[r2SCAN+rVV10//rev-vdW-DF2] reaction Ti(CH3)(Cp)* → Ti(CH3)* + (Cp)* on Si/Ti-terminated Ti5Si3(0001) (remark: the same calculation in rev-vdW-DF2 missed its lab check; run without spin, with rev-vdW-DF2's change with spin added; the program warned about an electronic state; the saddle has no imaginary mode on a rigid slab): activation energy from the adsorbed reactant = 0.83 eV